Simulation summary

Mo2S3Se (Pmm2), neutral Se interstitial, 24-atom cell by r2SCAN+D3(BJ) => largest atomic shift in the host crystal 1.011 Å